DFT results

When the reaction Al(CH3CH(CH2)CH3)2(Cp)* → Al(CH3CH(CH2)CH3)(Cp)* + CH3CH(CH2)CH3* on Al-terminated D023-ZrAl3(110) is calculated with harmonic transition-state theory on RPBE//rev-vdW-DF2, the log10 kb (s⁻¹ per site, unit coverages) at 300 °C is 4.9 and the log10 of the reactive uptake coefficient per gas-surface collision at T = 300 °C is -11.6. When the reaction chain-C6* → CCCCC* + C* on Al/Co-terminated CoAl(110) (chain-C6: a chain of bare carbon atoms) is calculated with harmonic transition-state theory on r2SCAN+rVV10//rev-vdW-DF2 (remark: the same calculation in rev-vdW-DF2 missed its lab check on barriers; the slab's lower magnetic state isn't used), the log10 kb (s⁻¹ per site, unit coverages) at 300 °C is 0.1. When NiCl2* + Al* -> AlCl* + NiCl* on Ni (111) is calculated with harmonic transition-state theory on r2SCAN+rVV10//rev-vdW-DF2 (remark: the same calculation in rev-vdW-DF2 missed its lab check on barriers; the saddle is only one stage's, and another may be higher; DFT didn't follow the whole path), the log10 kb (s⁻¹ per site, unit coverages) at 300 °C is 9.2. When Ru(C2H5)Cl(CO)3* + H* → RuCl(CO)3* + C2H6* on RuAl(110) (Al/Ru termination) is calculated with harmonic transition-state theory on r2SCAN+rVV10//rev-vdW-DF2 (remark: the same calculation in rev-vdW-DF2 missed its lab check on barriers; the energy of spin polarization is rev-vdW-DF2's; may be too high, as its change with spin is borrowed; the slab's lower magnetic state isn't used), the log10 kb (s⁻¹ per site, unit coverages) at 300 °C is -5.1. When SiH2Cl2* → SiH2Cl* + Cl* on Br-precovered, Si-terminated tetragonal WSi2(112) (6.4 Br/nm²) (1.24 nm² of surface per periodic cell) is calculated with harmonic transition-state theory on RPBE//rev-vdW-DF2 (remark: the surface itself rearranges; the layer rearranges into a higher form than its reference, and a lower one may exist; the layer has a lower arrangement that the search missed), the log10 kb (s⁻¹ per site, unit coverages) at 300 °C is -2.7. We ran harmonic transition-state theory on RPBE//rev-vdW-DF2 on AlH(CH3)2Cl* → Al(CH3)2Cl* + H* on Al/Cu-terminated θ-CuAl2(101) (remark: no saddle was found on the path) and found that its log10 kb (s⁻¹ per site, unit coverages) at 300 °C is 8.4. We ran harmonic transition-state theory on RPBE//rev-vdW-DF2 on the reaction HfCp2N* → HfCpN* + (Cp)* on Hf/N-terminated HfN(100) and found that its log10 kb (s⁻¹ per site, unit coverages) at 300 °C is 8.0. We ran harmonic transition-state theory on rev-vdW-DF2 on the reaction BH3* → BH2* + H* on Mo(110) precovered with 2.3 acac per nm² (1.75 nm² cell, acac: acetylacetonate) (remark: this method missed its lab check on clean surfaces' barriers; the layer rearranges into a higher form than its reference, and a lower one may exist; the layer has a lower arrangement that the search missed; the barrier may be too high, as the path starts above the reactants' lowest state) and found that its log10 kb (s⁻¹ per site, unit coverages) at 300 °C is 8.6. We ran harmonic transition-state theory on r2SCAN+rVV10//rev-vdW-DF2 on the reaction Ru(cyclo[CCHCHCHCH])(C2H5)(CO)2* → Ru(C2H5)(CO)2* + cyclo[CCHCHCHCH]* on Ru(10-11) (remark: the same calculation in rev-vdW-DF2 missed its lab check on barriers) and found that its log10 kb (s⁻¹ per site, unit coverages) at 300 °C is 4.9. We ran harmonic transition-state theory on r2SCAN+rVV10//rev-vdW-DF2 on the reaction SiCl3OC(CH3)(CHC(CH3)(O))* → acac* + SiCl3* on Co/Si-terminated CoSi2(110) (acac: acetylacetonate) (remark: the same calculation in rev-vdW-DF2 missed its lab check on barriers; only an estimate, as no saddle converged) and found that its log10 kb (s⁻¹ per site, unit coverages) at 300 °C is 2.6 and its log10 of the reactive uptake coefficient per gas-surface collision at T = 300 °C is 0.0. When the reaction Al(CH3CH(CH2)CH3)3* → Al(CH3CH(CH2)CH3)2* + CH3CH(CH2)CH3* on Al/Cu-terminated η2-CuAl(001) (axes b < c < a) is calculated with harmonic transition-state theory on r2SCAN+rVV10//rev-vdW-DF2 (remark: the same calculation in rev-vdW-DF2 missed its lab check on barriers), the log10 kb (s⁻¹ per site, unit coverages) at 300 °C is 6.0 and the log10 of the reactive uptake coefficient per gas-surface collision at T = 300 °C is 0.0. We ran harmonic transition-state theory on rev-vdW-DF2 on Zn(C2H5)Cl* → ZnCl* + C2H5* on Ir(111) (remark: this method missed its lab check on barriers) and found that its log10 kb (s⁻¹ per site, unit coverages) at 300 °C is 3.8 and its log10 of the reactive uptake coefficient per gas-surface collision at T = 300 °C is 0.0.